Simulation summary

Compound  Case  Functional  Remark  Result
clean NiSi(010) (Pnma setting, b the shortest axis)  surface Si atom (bonded to 4 Ni and Si, and to Co of the adsorbate; 0.1 Å above the adsorbate-free surface's top heavy atom; one of 2 alike) beside intact adsorbed CoCp2, coverage 0.89 per nm²  r2SCAN ΔSCF on r2SCAN+rVV10 geometries  its lab check passed, but had no case like this; the thin slab distorts; the surface is metastable, as it has a lower form; partly dissociated, with a bond stretched by over 18%; a bond of the surface opens  Si 2p3/2 core-level binding energy (CLBE, Fermi-level reference, aligned to one measured peak) 99.02 eV; Si 2p3/2 binding energy shift relative to the substrate peak -0.55 eV; initial-state component of the Si 2p3/2 binding energy shift with respect to the substrate line -0.41 eV; final-state term of ΔEB(Si 2p3/2) relative to the substrate peak -0.14 eV
bare Si0.5Ge0.5(100), with buckled dimers (p(2×2))  Si atom (in Cl3Si; bonded to 3 Cl, and to Ge of the surface) of reacted SiCl4 (split into Cl3Si (on Ge) and Cl (on Si)), coverage 0.82 per nm²  r2SCAN ΔSCF on r2SCAN+rVV10 geometries  its lab check passed, but had no case like this; one random arrangement of the alloy; other products may be lower  Si 2p3/2 binding energy (referenced to the vacuum level of the adsorbate-free surface, calibrated to one measured line) 107.29 eV; Si 2p3/2 binding energy shift relative to the substrate peak 3.08 eV; initial-state component of the Si 2p3/2 binding energy shift with respect to the substrate line 2.11 eV; final-state term of ΔEB(Si 2p3/2) relative to the substrate peak 0.97 eV
Si(100)-(2×1):Cl with Cl–Si–Si–Cl dimers  surface Si atom (bonded to 3 Si, and to C of the adsorbate; 1.8 Å below the adsorbate-free surface's top heavy atom) beside reacted AlHMe2 (split into CH4AlCl (with Cl from the slab, on Cl) and CH3 (on Si)), coverage 0.85 per nm²  PBEsol ΔSCF on r2SCAN+rVV10 geometries  its lab check passed, but had no case like this; other products may be lower  Si 2p3/2 binding energy (referenced to the vacuum level of the adsorbate-free surface, calibrated to one measured line) 105.26 eV; Si 2p3/2 binding energy shift relative to the substrate peak 0.25 eV
bare β-Si3N4(0001)  surface Si atom (bonded to 3 N, and to F of the adsorbate; 0.2 Å below the adsorbate-free surface's top heavy atom) beside reacted BF3 (split into BF2 (on N and Si) and F (on Si)), coverage 0.67 per nm²  r2SCAN ΔSCF on r2SCAN+rVV10 geometries  its lab check passed, but had no case like this; the surface is metastable, as it has a lower form; other products may be lower  Si 2p3/2 binding energy (referenced to the vacuum level of the adsorbate-free surface, calibrated to one measured line) 108.28 eV; Si 2p3/2 binding energy shift relative to the substrate peak 1.47 eV; initial-state component of the Si 2p3/2 binding energy shift with respect to the substrate line 1.08 eV; final-state term of ΔEB(Si 2p3/2) relative to the substrate peak 0.39 eV
hydroxylated (001) surface of monoclinic HfO2 with 7.6 bridging OH groups per nm²  Si atom (in Cl5Si2; bonded to 3 Cl and Si) of the adsorbed product of the step O-H* + Si2Cl6 → O-Si(SiCl3)Cl2* + HCl (SiCl3 = trichlorosilyl), coverage 0.95 per nm²  PBEsol ΔSCF on r2SCAN+rVV10 geometries  its lab check passed, but had no case like this; the product may have lower forms  Si 2p3/2 binding energy (referenced to the vacuum level of the adsorbate-free surface, calibrated to one measured line) 106.98 eV
Ru(0001), with a full layer of H in fcc hollows  Si atom (bonded to H and N, and to 3 Ru of the surface) of intact adsorbed SiH3(NMe2), coverage 0.99 per nm²  PBEsol ΔSCF on r2SCAN+rVV10 geometries  its lab check passed, but had no case like this  Si 2p3/2 core-level binding energy (CLBE, Fermi-level reference, aligned to one measured peak) 100.46 eV
hydroxylated (-111) surface of monoclinic ZrO2 with 4.5 bridging OH groups per nm²  Si atom (bonded to 3 O and C) of intact adsorbed (3-aminopropyl)triethoxysilane, coverage 0.75 per nm²  PBEsol ΔSCF on r2SCAN+rVV10 geometries  its lab check passed, but had no case like this; a bond of the surface opens  Si 2p3/2 binding energy (referenced to the vacuum level of the adsorbate-free surface, calibrated to one measured line) 106.95 eV
bare C54-TiSi2(001)  surface Si atom (bonded to Si and 4 Ti, and to W of the adsorbate; level with the adsorbate-free surface's top heavy atom) beside intact adsorbed W(NtBu)2(NMe2)2, coverage 0.64 per nm²  PBEsol ΔSCF on r2SCAN+rVV10 geometries  its lab check passed, but had no case like this; the thin slab distorts; the surface is metastable, as it has a lower form; partly dissociated, with a bond stretched by over 18%; a bond of the surface opens  Si 2p3/2 core-level binding energy (CLBE, Fermi-level reference, aligned to one measured peak) 99.20 eV; Si 2p3/2 binding energy shift relative to the substrate peak 0.04 eV